Task: estimate the revTPSS result for a C atom occupying an As lattice site in omeiite (OsAs<sub>2</sub>) (Pnnm, orthorhombic) (1/16 substitution).
Answer: calculated electronic gap between occupied and empty levels 0.000 eV

Task: estimate the PBE+D3(BJ) result for a neutral Na monovacancy in sodium bromide (NaBr) (R-3m, rhombohedral) (32-atom supercell at +1.5% equibiaxial strain parallel to (111), Br-rich growth conditions) (remark: doubtful: it includes the strain energy of another functional's geometry).
Answer: energy of formation 1.0 eV

Task: estimate the r2SCANh result for Ge substituting for N (next to 2 In and 4 Sc) in Sc3InN4 (Cmmm) (1 in 16) (remark: doubtful).
Answer: total magnetic moment per cell 0.500 Bohr magnetons and maximum local spin moment 0.097 Bohr magnetons

Q: What does PBEsol give for lead cadmium telluride (PbCdTe<sub>2</sub>) (R-3m, rhombohedral)?
A: The lattice constant a is 4.394 Å and the c lattice constant is 21.42 Å.

Q: What does PBE give for WGeSi (I4mm, tetragonal)?
A: The lattice constant a is 3.287 Å, the c lattice constant is 8.081 Å, the density is 10.82 g/cm^3, the mean NN distance is 2.648 Å and the minimum distance between any two atoms is 2.645 Å.

Q: What does PBE+D3(BJ) give for a two-dimensional crystal of BiSbTe<sub>3</sub> (P2<sub>1</sub>/m, monoclinic) (2L)?
A: The CBM depth below vacuum is 4.3 eV.

Q: What does PBE give for TiSiO<sub>4</sub>(010) surface (Cmmm, orthorhombic) (film thickness 12.7 Å)?
A: The CBM depth below vacuum is 6.5 eV.

Q: What does PBEsol give for the (10-10) face of hafnium zirconium nitride (HfZr<sub>2</sub>N<sub>3</sub>) (P-3m1, trigonal) (film thickness 8.3 Å)?
A: The mean NN distance is 2.140 Å, the film thickness (nucleus to nucleus) is 7.037 Å and the minimum distance between any two atoms is 2.019 Å.